{"compound": "B2AsN", "space_group": "No. 115", "method": "r²SCAN+rVV10", "enthalpy of mixing ΔH_mix from the F-43m end members BN and BAs [meV/atom]": 755.5}